{"formula": "aqueous [Bi(C4H4O6)(H2O)5]⁺", "case": "pentagonal bipyramidal, singlet, ligand bound by 1 alcohol O and 1 carboxyl O, protonated at alcohol O and carboxyl O; ligand, in any protonation state: L-tartrate", "xc": "B3LYP-D4/C-PCM with 12 explicit outer waters", "mean bond length from Bi to the ligand's alcohol O [Å]": 2.178, "d_av(Bi–O_carboxyl) [angstrom]": 2.350, "⟨r(Bi–OH2)⟩ [angstrom]": 2.605, "n_HB donated to outer-shell waters": 10, "number of hydrogen bonds accepted from outer-sphere water molecules": 9}
{"formula": "one Mo atom on free-standing monolayer 1H-MoSe2 with a vacancy of one Mo and three of its Se neighbours (cut from the upper face)", "case": "adatom binding site reached from the lower side", "xc": "r²SCAN+rVV10", "remark": "this method missed its lab check", "vertical displacement from the sheet midplane, upward positive [angstrom]": -0.13}
{"formula": "reaction Ni(CH2CHCH2)2(g) + 2 SiH4(g) → NiSi2(s) + 2 CH3CHCH2(g) + 3 H2(g), per Ni(CH2CHCH2)2 consumed", "xc": "RPBE//rev-vdW-DF2", "remark": "this method missed its lab check, putting depositions too far uphill", "E_elec(products) − E_elec(reactants) [eV]": -2.64, "reaction Gibbs energy at 200 °C with all gaseous species at partial pressures of 1 bar [eV]": -3.75, "reaction Gibbs energy at 300 °C with all gaseous species at partial pressures of 1 bar [eV]": -3.99, "reaction Gibbs energy at 400 °C with all gaseous species at partial pressures of 1 bar [eV]": -4.24}
{"formula": "gas-phase dissociation ZnCl2(py) → ZnCl2 + pyridine", "case": "py: pyridine", "xc": "ωB97M-V//ωB97X-D3(BJ)", "remark": "not checked against measurements", "dissociation energy at 0 K [eV]": 1.09}
{"formula": "bare TiN(100)", "case": "reaction [CH3O]* + Ru(PhEt)(Et-chd) → [CH3O]Ru(PhEt)* + Et-chd (Ru(PhEt)(Et-chd) = (1-ethyl-1,4-cyclohexadiene)(ethylbenzene)ruthenium) at a full inhibitor layer of trimethoxy(propyl)silane (bound by Si(nPr)(OMe)3 → SiC5H13O2* + CH3O*; 1.7 per nm²), less one molecule per cell,, 1.78 nm² cell, gas at 10 Pa", "xc": "transition-state theory on rev-vdW-DF2//r²SCAN+rVV10", "remark": "not checked against measurements; a spectator ligand has slipped on or left its metal; from a constrained structure, not a true saddle; with estimated vibrations", "log10 of the forward rate constant from the adsorbed state (s⁻¹) at 250 °C": -13.5}
{"formula": "Langmuir–Hinshelwood step Al(N(CH3)2)3* + TaBr5* → Al(N(CH3)2)3Br* + TaBr4* on the Al-terminated Al3Ta(110) slab", "xc": "optB88-vdW//rev-vdW-DF2", "remark": "the same calculation in rev-vdW-DF2 missed its lab check", "ΔE‡ from the separately adsorbed reactants [eV]": 1.00}
{"formula": "Ca2Zn3Sn6", "sg": "Cmcm", "case": "after r2SCAN structural relaxation, unit cell with c < a < b", "xc": "PBEsol", "ballistic-limit conductance per cross-sectional area, current crossing the (001) plane [×10¹⁵ S/m²]": 0.266, "ballistic-limit conductance per cross-sectional area, current crossing the (100) plane [×10¹⁵ S/m²]": 0.260, "ballistic-limit conductance per cross-sectional area, current crossing the (010) plane [×10¹⁵ S/m²]": 0.167, "ballistic-limit conductance per cross-sectional area, current crossing the (110) plane [×10¹⁵ S/m²]": 0.258, "ballistic-limit conductance per cross-sectional area, current crossing the (101) plane [×10¹⁵ S/m²]": 0.260, "ballistic-limit conductance per cross-sectional area, current crossing the (011) plane [×10¹⁵ S/m²]": 0.264}
{"formula": "amorphous phase of In-Ga-Zn-O with 4:1:1 cation stoichiometry", "case": "O atom (bonded to 2 In, 1 Ga and 1 Zn at 1.87 to 2.25 Å), defect-free, melt-quenched sample 1", "xc": "r2SCAN", "remark": "such values missed their lab check; a learned potential made the glass", "¹⁷O QCC (C_Q) [MHz]": -1.60, "quadrupole asymmetry parameter η": 0.53}
{"formula": "[As(C2H3O2)(OH)2] species in an aqueous medium", "case": "trigonal pyramidal, singlet, ligand bound by 1 carboxyl O; ligand, in any protonation state: acetate", "xc": "ωB97M-V/SMD//B3LYP-D4 with no outer waters", "E(HOMO) [eV]": -10.220, "E_LUMO (possibly a diffuse state) [eV]": 1.038, "Gibbs energy of solvation in a continuum solvent [kJ/mol]": -67.7, "net dipole moment [D]": 0.75}
{"formula": "Mo", "case": "Ru_Mo-V_Mo pair, most stable configuration on the diffusion path", "xc": "r2SCAN", "remark": "a rival form or path lies close; the same calculation in PBEsol missed its lab check", "trace of the relaxation volume tensor [Å3]": -7.7}
{"formula": "hydroxylated monoclinic ZrO2(-111), with 4.5 bridging OH per nm²", "case": "reaction C2H3O2* + H2O → AcOH + OH* at a full inhibitor layer of acetic acid (bound by AcOH + OH* → C2H3O2* + H2O; 4.5 per nm²), 1.33 nm² cell", "xc": "rev-vdW-DF2//r²SCAN+rVV10", "remark": "r2SCAN+rVV10 missed its lab check on layers' densities and losses; a higher saddle may lie on the way; the saddle may be that of another motion", "activation barrier from the adsorbed state [eV]": 1.36, "apparent activation energy relative to the separated reactants [eV]": 0.27}
{"formula": "monoclinic HfO2(001) between TaC(001) electrodes", "case": "C atom (bonded to 6 Ta at 2.21 to 2.27 Å; 4.4 Å into the electrode from the electrode's outer plane) in a stack", "xc": "r²SCAN ΔSCF", "remark": "atoms' shifts narrowly missed their lab check; one small model of the interface", "carbon 1s photoelectron binding energy E_b below the Fermi level, calibrated to one experimental reference line [eV]": 283.00, "C 1s binding energy shift relative to the average peak position in the electrode interior [eV]": -0.01}
{"formula": "post-reaction complex of the ligand exchange Ga(CH3)3 + AlH3 → GaH(CH3)2 + AlH2(CH3) in the gas phase", "case": "spin multiplicity 1", "xc": "ωB97X-D3(BJ)", "entropy relative to the separated reactants at 298 K and 1 bar [J/(mol K)]": -148.6, "Ga···Al separation in the additional bonding contact between the reactants [angstrom]": 2.59, "Mayer bond order of the additional Ga–Al bond between the two reactants": 0.32, "Ga···H separation in the additional bonding contact between the reactants [angstrom]": 1.76, "Mayer bond order of the additional Ga–H bond between the two reactants": 0.43, "net Hirshfeld charge on the first reactant moiety [e]": -0.03}
{"formula": "2H-WSe2", "sg": "P63/mmc", "case": "Ru_i", "xc": "DD-RSH-CAM", "remark": "a lower state may be missing; less sure for a partly filled d or f shell; this method missed its lab check", "donor level (+1/0) above E_v [eV]": 0.72, "donor level (+1/0) below E_c [eV]": 0.78}
{"formula": "O-deficient orthorhombic Pca2_1 Hf0.75Zr0.25O2 with uncompensated vacancies on 4.69% of the O sites", "case": "unstressed, a single quasi-random Hf24Zr8O61 supercell, uniform P reversal in which polar and spacer layers trade places", "xc": "LDA", "remark": "not checked against measurements; an electronic state is unsure", "relative energy of the reversed state (initial state = 0, dopants not redistributed) [meV per formula unit]": 8.9}
{"formula": "the reaction HCl* + O* → OH* + Cl* on Ru/Si-terminated CsCl-type RuSi(110)", "xc": "rev-vdW-DF2", "remark": "not checked against measurements", "reaction energy at infinite separation of the adsorbed species [eV]": -0.68}
{"formula": "TaMoN", "sg": "P4/nmm", "xc": "TASK", "remark": "not checked against measurements; the lattice has imaginary phonons at 295 K in one or more functionals", "total Fermi surface area, summed over both spins [Å⁻²]": 23.2, "average Fermi velocity [×10⁵ m/s]": 8.56, "N(E_F) [states/(eV atom)]": 0.222}
{"formula": "the gas-phase dissociation GaMe2(SiCl3) → GaMe2 + SiCl3", "xc": "ωB97M-V//ωB97X-D3(BJ)", "remark": "not checked against measurements", "dissociation energy at 0 K [eV]": 3.14}
{"formula": "tetragonal (P42/nmc) HfO2 with Bi on 6.25% of the cation sites and compensating vacancies on 1.56% of the O sites", "case": "stress-free, one quasi-random Hf30Bi2O63 cell", "xc": "HSE06 on r²SCAN+rVV10 geometries", "remark": "not checked against measurements; the tetragonal cell is distorted, and is tetragonal only on average", "theoretical E_gap (counting any defect levels) [eV]": 4.63}
{"formula": "GaAs", "case": "F_As, defect charge +2, F in a relaxed off-site position, scattering by free carriers excluded, 1e20 defects per cm³", "xc": "PBEsol (partly with r²SCAN force constants) + T-matrix and Boltzmann transport", "remark": "the same calculation in r2SCAN missed its lab check on dopants that give free carriers", "lattice thermal conductivity at room temperature with defect scattering from the mass difference only [W/m·K]": 31.9}
{"formula": "gaseous CFCOH", "xc": "PBE0-D3(BJ)", "O-H internuclear distance [angstrom]": 0.96, "C-O internuclear distance [angstrom]": 1.31, "C-C distance [Å]": 1.19, "C-F internuclear distance [angstrom]": 1.28}
{"formula": "amorphous Al2O3 with 7.2 OH/nm²", "case": "reaction Mo(MeCp)(CO)2(NO) → Mo(MeCp)(CO)(NO)* + CO (Mo(MeCp)(CO)2(NO) = dicarbonyl(methylcyclopentadienyl)(nitrosyl)molybdenum), at a gas pressure of 10 Pa, in a 1.11 nm² simulation cell", "xc": "transition-state theory on HSE06-D3(BJ)//r²SCAN+rVV10", "remark": "not checked against measurements; one patch of a glass that a learned potential made; the slab has a lower form", "Arrhenius desorption energy E_des of the gaseous product, T = 250 °C [eV]": 0.12, "log10[k_des(product) (s⁻¹)] at 250 °C": 12.6}
{"formula": "wurtzite Al0.75Sc0.25N with Ca on 8.33% of the cation sites and Ti on 8.33% of the cation sites", "case": "stress-free, one quasi-random Al28Sc12Ti4Ca4N48 cell", "xc": "r²SCAN+rVV10", "piezoelectrically stiffened longitudinal sound velocity along the c axis [km s⁻¹]": 8.57}
{"formula": "the Si adatom on Mo/Si-terminated A15 Mo3Si(211)", "case": "ideal cut, lowest-energy termination", "xc": "r2SCAN", "remark": "not checked against measurements; this ideal face wouldn't be stable in equilibrium", "effective formation energy for the stoichiometric composition of the bulk at 300 °C, relative to that bulk [eV]": -0.53}
{"formula": "Ga single atom on free-standing 1H-phase MoS2 monolayer with one Nb dopant occupying one Mo site", "xc": "RPBE on r²SCAN+rVV10 geometries", "remark": "the same calculation in r2SCAN+rVV10 missed its lab check", "adsorption energy at the most stable site, relative to the isolated atom (positive = bound) [eV]": 2.74, "saddle-point energy for passing through, measured from the free-atom limit [eV]": 3.87, "energy change from an adatom on the pristine sheet to the most stable site [eV]": -1.98, "energy relative to an adatom on the pristine sheet at the transition state for passing through [eV]": 4.62}
{"formula": "gas-phase reaction Ti(NMe2)3(OMe) → TiH(NMe2)3 + HCHO", "xc": "ωB97M-V//PBE0-D3(BJ)", "remark": "not checked against measurements", "enthalpy of reaction at 298 K [kJ/mol]": 238.9, "Δ_rG (298 K, 1 bar) [kJ/mol]": 200, "Δ_rG (500 K, 1 bar) [kJ/mol]": 170, "Δ_rG (700 K, 1 bar) [kJ/mol]": 139}
{"formula": "free-standing monolayer h-BN with a four-atom hole (one N and its three neighbours) whose 6 rim atoms are O-substituted, plus one adsorbed Na atom", "case": "as-landed position, N_sheet = 68 with PBC", "xc": "r²SCAN+rVV10", "HOMO energy relative to the vacuum level on the atom's side [eV]": -1.95, "E_LUMO vs. vacuum level on the side with the atom [eV]": -1.54}
{"formula": "amorphous Ga2O3", "case": "Ga atom (neighbours O at 1.80, 1.83, 1.85 and 1.90 Å; nearest metal Ga at 2.78 Å; 4.29 Å from the defect) at an O vacancy (charge +1; the missing O was bonded to 2 Ga; nearest metals Ga at 1.9 Å, Ga at 2.9 Å, Ga at 3.1 Å, Ga at 3.4 Å and Ga at 3.5 Å)", "xc": "LAK on r²SCAN geometries", "remark": "a learned potential made the glass; this form is never the stable one in HSE06", "s-projected atomic spin population (PAW sphere) [electrons]": 0.001, "p-orbital spin population in the atom's PAW sphere [electrons]": 0.001, "d-orbital spin population in the atom's PAW sphere [electrons]": 0.000}
{"formula": "beta-Si3N4", "case": "P_Si-H_i pair, q = 0", "xc": "r2SCAN", "q_Bader(Si) for one atom 3.3 Å from the defect center [e]": 3.09, "average net Bader charge of 2 nitrogen atoms at a distance of 3.3 Å from the defect centre [e]": -2.30}
{"formula": "Cd-substituted m-phase ZrO2 (P21/c) with a Cd cation fraction of 9.38% and a compensating O-vacancy fraction of 4.69%", "case": "stress-free, Zr29Cd3O61 SQS supercell, one configuration", "xc": "r2SCAN", "mean static relative permittivity at constant strain": 20.4, "smallest principal component of the clamped static dielectric tensor": 17.9, "middle eigenvalue of the static dielectric tensor at fixed strain": 21.0, "largest principal static dielectric constant at fixed strain": 22.4}
{"formula": "reaction Co(Me-amd)2(g) + 2/3 Si3H8(g) → CoSi2(s) + HMe-amd(g) + CH3NCNCH3(g) + 1/2 C2H4(g) + 8/3 H2(g)", "case": "HMe-amd: N,N'-dimethylacetamidine, Me-amd: N,N'-dimethylacetamidinate", "xc": "r²SCAN+rVV10//rev-vdW-DF2", "remark": "this method missed its lab check, putting depositions too far uphill", "E_elec(products) − E_elec(reactants) [eV]": -1.14, "reaction Gibbs energy at 200 °C with all gaseous species at partial pressures of 1 bar [eV]": -3.19, "reaction Gibbs energy at 300 °C with all gaseous species at partial pressures of 1 bar [eV]": -3.58, "reaction Gibbs energy at 400 °C with all gaseous species at partial pressures of 1 bar [eV]": -3.97}
{"formula": "Ge", "sg": "Fd-3m", "case": "under (111)[-1-12] shear, all other stress components relaxed", "xc": "r2SCAN", "lowest vibrational frequency of a small supercell strained 14% in shear (rigid translations removed, imaginary shown as negative) [THz]": 2.17, "lowest vibrational frequency of a small supercell strained 21% in shear (rigid translations removed, imaginary shown as negative) [THz]": 1.83}